formula, symmetry, system, functional, result
MgBeGe2P4, "C2, #5", -, DFT-LDA, mixing energy relative to MgGeP2 and BeGeP2 in the I-42d structure 44.92 meV per atom
CdSb2, P-3m1, "(0001) surface, 21.9 Å film", sX-LDA, DOS within ~0.2 eV of EF 0.543 states/eV per atom